DFT results

formula & space group & case & method & result \\
\hline
CuMnAu$_4$ & P2/m & - & BEEF-vdW & volume 17 Å³ per atom \\
Zn$_2$AuRu & Fm$\bar{3}$m & - & PET-MAD-S 1.6 (machine-learned potential) & bulk modulus 175 GPa \\
BaLu2S4 & Fd-3m & - & HSE06 hybrid DFT & calculated band gap 3.5 eV \\
ZnNiMg$_2$ & Fm$\bar{3}$m & - & DFT-LDA & volume 15 Å³ per atom \\
TlRb$_3$Cl$_4$ & I4/mmm & - & r2SCAN meta-GGA & mean electronic relative permittivity 2.650; long-wavelength refractive index (mean over directions) 1.628; birefringence (extraordinary less ordinary index) -0.021 \\
InCu$_4$La & F$\bar{4}$3m & +2% biaxial (001) strain at constant perpendicular cell length & GGA-PBEsol & energy relative to the unstrained cell 8.863 meV/atom; mean in-plane stress, positive in tension 4.159 GPa \\
MoGe & P2$_1$3 & - & PBEsol+SOC & density of states within about 0.2 eV of the Fermi level 0.725 states/eV per atom \\
MgRb$_2$CsBr$_5$ & Immm & +1.5% equibiaxial strain in (100) & DFT-LDA & volume 35 Å³ per atom \\